Computed values

w-GaN:Sc with Sc at 50% of cation sites, (0001) film, +2% biaxial strain, one Ga<sub>24</sub>Sc<sub>24</sub>N<sub>48</sub> SQS by r2SCAN (remark: not checked against measurements) → piezoelectric coupling coefficient k<sub>t</sub>^2 37.7 %